Computed values

According to PBEsol on r²SCAN+rVV10 geometries, an unsupported 4-cation-layer (011) slab cleaved from ferroelectric o-ZrO2 (Pca21) (spontaneous polarization along c, positive termination takes up 1 OH⁻ and negative termination 1 H⁺, both per 38 Å²) (remark: not checked against measurements) has a surface energy γ (mean of both faces, relative to the crystal and free H2O at 0 K) of 0.95 J/m², a formation energy relative to monoclinic P21/c bulk and gas-phase H2O at 0 K of 614.4 meV per cation and a ΔE_bulk of the parent phase relative to the m-phase (P21/c) of 52.3 meV per cation.
At the HSE06 on r²SCAN+rVV10 geometries level, a freestanding Hf0.5Zr0.5O2 membrane with (110) faces and 6 cation layers, derived from the tetragonal P42/nmc polymorph (top and bottom each with 2 NH instead of O per 26 Å² cell, alternating atomic layers of Hf and Zr, (hkl) in the 3.6 × 3.6 × 5.2 Å setting) (remark: not checked against measurements; it may have no barrier to the lower form; only metastable) shows a surface energy γ (mean of both faces, relative to the crystal and free NH3 and H2O at 0 K) of 2.79 J/m², an energy with respect to the bulk monoclinic (P21/c) phase and isolated NH3 and H2O molecules at 0 K of 885.3 meV per cation and a ΔE_rxn of the bare slab with NH3, evolving H2O, per O exchanged for NH (negative if exothermic) of 0.799 eV.
At the PBEsol on r²SCAN+rVV10 geometries level, a freestanding (100)-oriented antipolar Pbca HfO2 thin film with a thickness of 7 cation layers (10.0 x 5.2 x 5.0 Å reference cell for hkl, uncovered surfaces) (remark: not checked against measurements) shows a surface energy γ (mean of both faces) of 2.04 J/m², an energy difference E − Em (m: bulk monoclinic P21/c phase) of 520.7 meV per cation, a ΔE_bulk of the parent phase relative to the m-phase (P21/c) of 42.3 meV per cation and an absolute vacuum-level difference between the two surfaces of 0.17 eV.